Simulation summary

At the transition-state theory on ωB97M(2)//PBE0-D3(BJ) level, the gas-phase reaction MoCl4(NCMe)2 + H2 → MoHCl3(NCMe)2 + HCl (NCMe: acetonitrile) (remark: not checked against measurements; oxidative addition wasn't searched) shows a log10 of the rate per molecule in s⁻¹ under 100 Pa of the co-reactant (200 °C) of -11.4, a log10 of the rate per molecule in s⁻¹ under 100 Pa of the co-reactant (300 °C) of -8.8 and a log10 of the rate per molecule in s⁻¹ under 100 Pa of the co-reactant (400 °C) of -6.9.
At the HSE06 ΔSCF on r²SCAN geometries level, an In atom (with a share of the trapped electrons; neighbours O at 2.17, 2.21, 2.25 and 2.26 Å; nearest metal Ga at 2.75 Å; 1.69 Å from the defect) at an O vacancy (charge 0; the missing O was bonded to 1 In, 1 Ga and 1 Zn; nearest metals Ga at 1.5 Å, In at 1.7 Å, Zn at 2.0 Å, Ga at 3.1 Å and Zn at 3.5 Å) in non-crystalline In–Ga–Zn oxide with [In]:[Ga]:[Zn] = 2:1:1 (remark: not checked against measurements; a learned potential made the glass) shows a core-level In 3d binding-energy shift (relative to its element's mean in the defect-free film) of 0.05 eV.
According to rev-vdW-DF2//PBE0-D3(BJ), the gas-phase reaction CH3CHNH → CH3CHN + H has a reaction enthalpy at 298 K of 375.1 kJ/mol.
At the LAK on r²SCAN geometries level, an O atom (bonded to 2 Ga and 1 Zn; 3.35 Å from the defect) at interstitial H (charge -1; as H on metal; nearest metals Ga at 1.6 Å, Ga at 2.0 Å, Ga at 2.8 Å, Zn at 3.3 Å and In at 3.4 Å) in amorphous InGaZnO4 of low density (4.75 g/cm³) (remark: such values missed their lab check; a learned potential made the glass; usually not the lowest form at this charge) shows a quadrupole coupling C_Q of ¹⁷O of 5.38 MHz.
According to HSE06 on r²SCAN geometries, a Zn atom (neighbours O at 1.91, 1.93, 2.06, 2.24 and 2.25 Å; nearest metal Ga at 2.87 Å; 2.76 Å from the defect) at interstitial H (charge +1; as a hydroxyl; nearest metals Zn at 2.3 Å, Ga at 2.4 Å, Ga at 2.7 Å, Zn at 2.8 Å and Zn at 3.2 Å) in non-crystalline In–Ga–Zn oxide with [In]:[Ga]:[Zn] = 1:1:4 (remark: such values missed their lab check; a learned potential made the glass; includes a lasting rearrangement of the glass) has a quadrupole coupling C_Q of ⁶⁷Zn of -32.2 MHz and a field-gradient asymmetry η of 0.41.
According to ωB97M-V//ωB97X-D3(BJ), the gas-phase dissociation VCl3(NHMe)⁻ → VCl2(NHMe)⁻ + Cl (remark: not checked against measurements) has a dissociation energy at 0 K of 4.43 eV.
According to ωB97M-V//r²SCAN+rVV10, the reaction O-H* + (O)2Zr(C5H5)(NMe2)* → (O)3Zr(C5H5)* + HNMe2 (later ligand exchange; following O-H* + ZrCp(NMe2)3 → O-Zr(C5H5)(NMe2)2* + HNMe2 and then O-H* + O-Zr(C5H5)(NMe2)2* → (O)2Zr(C5H5)(NMe2)* + HNMe2; the grafted Zr is bonded to three O of the surface) on hydroxylated (-111) surface of monoclinic ZrO2, bearing 4.5 bridging OH groups per square nanometre (1.33 nm² cell) (remark: r2SCAN+rVV10 missed its lab check on barriers) has an activation barrier of 1.27 eV, a reverse barrier (from the adsorbed products) of 0.81 eV and an overall barrier (largest rise from any state to a later one, desorption included) of 1.62 eV.
At the scalar-relativistic CCSD(T) level, a free pair of neutral germanium and lead atoms (lowest electronic state found, head-on collision, by centre-of-mass energy) (remark: not checked against measurements) shows a distance of closest approach (at 300 eV) of 0.935 Å.
At the r2SCAN level, Si_{C}-B_{C} in carbon (Fd-3m, cubic) (in its lowest form at each charge) (remark: the pair may not be bound) shows a relaxation volume (charge -1, Fermi level at the valence band top) of 10.8 Å³, a relaxation volume (charge -1, Fermi level at the conduction band bottom) of 10.0 Å³, a slope of the formation energy with tensile biaxial strain in the (001) plane (charge -1, Fermi level at the valence band top) of -545 meV/%, a slope of the formation energy with tensile strain under uniaxial stress along [110] (charge -1, Fermi level at the valence band top, minimum over orientations) of -271 meV/% and a slope of the formation energy with tensile strain under uniaxial stress along [110] (charge -1, Fermi level at the valence band top, maximum over orientations) of -267 meV/%.
At the DD-PBE0 on HSE06 geometries level, v_{O}-v_{O} in α-aluminium oxide (R-3c, rhombohedral) (charge -1, spin 1/2, about Ci symmetry, nucleus: Al with 3 O at 1.88 to 2.06 Å, with the most spin, mean of 2 alike) shows a quadrupole coupling eQVzz/h of ²⁷Al of -13.8 MHz and a net spin on the atom (in its Voronoi cell) of 0.188 electrons.
According to transition-state theory on PBE0-D3(BJ), the gas-phase reaction AsH2(OMe) → AsH3 + HCHO (remark: not checked against measurements) has a log10 of the high-pressure rate constant in s⁻¹ (200 °C) of -17.9, a log10 of the high-pressure rate constant in s⁻¹ (300 °C) of -12.5 and a log10 of the high-pressure rate constant in s⁻¹ (400 °C) of -8.6.
According to rev-vdW-DF2, the reaction H2* + Cl* → HCl* + H* on Ir(111) precovered with 5.8 I per nm² (1.03 nm² cell) has a H-H distance in the transition state (breaking bond) of 1.25 Å, a H-Cl distance in the transition state (forming bond) of 1.43 Å, a magnitude of the transition state's imaginary frequency (rigid slab) of 133 cm-1, a net Bader charge on the adsorbate in the transition state of -0.19 e and a zero-point correction to the forward barrier of 0.01 eV.
According to r2SCAN, the Ru-H pair (Ru on Al's site and interstitial H) in aluminium (Fm-3m, cubic) (108-site supercell, 1.68 Å apart, sharing 4 host neighbours, H beside 5 Al) has a shortest H-Al distance of 2.05 Å.
At the PBE0-D3(BJ)//ωB97X-D3(BJ) level, the gas-phase dissociative ionization e⁻ + SiH2(iBu) → SiH2 + iBu⁺ (rearranged) + 2 e⁻ (remark: not checked against measurements) shows a thermochemical threshold energy at 0 K of 9.22 eV.
At the ωB97X-D3(BJ) level, the reactant-side complex (MoOF4 + Si(NH2)4 → MoO(NH2)F3 + SiF(NH2)3, gas phase) (singlet; second reactant: a molecular model of an amino group; surface modeled: silicon nitride) shows a Si-F distance (bond that the reaction forms) of 3.10 Å and a Si-F Mayer bond order (bond that the reaction forms) of 0.02.
At the r2SCAN level, a Zn atom (bonded to 4 O; 3.55 Å from the defect) at an O vacancy (charge 0; the missing O was bonded to 3 In and 1 Zn; nearest metals Zn at 1.5 Å, In at 2.0 Å, In at 2.4 Å, In at 2.7 Å and In at 3.4 Å) in amorphous In-Ga-Zn oxide (In:Ga:Zn = 3:1:2) (remark: not checked against measurements; a learned potential made the glass; includes a lasting rearrangement of the glass; with the core hole its sign may differ) shows an initial-state Zn 1s binding-energy shift (relative to its element's mean in the defect-free film) of 0.45 eV and an initial-state Zn 1s binding-energy shift (relative to the same atom without the defect) of 0.02 eV.